Calculated properties

* ordered SnSe1.75S0.25 in R3m, no. 160: PET-MAD-S 1.6 (machine-learned potential) ΔH_f -0.43 eV atom⁻¹
* ordered Hf0.5Zr0.25Ti0.25S2 in P2/m, no. 10: PBE+D3(BJ) ΔH_f -1.61 eV atom⁻¹
* Tl6Al5GaS3Se9 in P31m, no. 157: r2SCAN+D3(BJ) ΔH_f -0.51 eV atom⁻¹
* Fe2ZrSi2 in I4/mmm, no. 139: LDA (remark: doubtful: it includes the strain energy of another functional's geometry) ΔH_f -0.70 eV atom⁻¹
* Bi2AsSbSe3Te3, 2D sheet: r2SCAN (remark: doubtful: it includes the strain energy of another functional's geometry) ΔH_f -0.17 eV atom⁻¹
* Y2InN3 in Pmmm, no. 47: r2SCAN (remark: doubtful: it includes the strain energy of another functional's geometry) ΔH_f -1.31 eV atom⁻¹
* SnGeSb2Te5 in Cm, no. 8: PBE (remark: doubtful: it includes the strain energy of another functional's geometry) ΔH_f -0.10 eV atom⁻¹
* Pb4SnTe2S3 in C2/m: PBEsol ΔH_f -0.43 eV atom⁻¹